Calculated properties

We ran ωB97X-D3(BJ) on an intermediate species in the vapor-phase ligand exchange of HfCl4 with Ga(CH3)3 producing Hf(CH3)Cl3 and Ga(CH3)2Cl (singlet, not on the pathway, new bonds present alongside those to be cleaved) and found that its Hf–Cl distance (bond broken in the reaction) is 2.52 Å, its MBO of the Hf–Cl bond that breaks in the reaction is 0.65, its Ga–C distance (bond broken in the reaction) is 2.03 Å, its MBO of the Ga–C bond that breaks in the reaction is 0.82, its Hf-C bond distance (bond that forms during the reaction) is 2.67 Å and its MBO of the Hf–C bond that forms in the reaction is 0.31.
When the HfCl4 + HBr → HfBrCl3 + HCl TS (protolysis, gas phase) (S = 0 pathway) is calculated with ωB97X-D3(BJ), the length of the breaking Hf–Cl bond is 2.55 Å, the Mayer bond index of the breaking Hf···Cl bond is 0.63, the length of the breaking H–Br bond is 1.69 Å, the Mayer bond index of the breaking H···Br bond is 0.46, the Hf···Br separation in the nascent bond is 2.73 Å and the BO_Mayer(Hf–Br) of the forming bond is 0.58.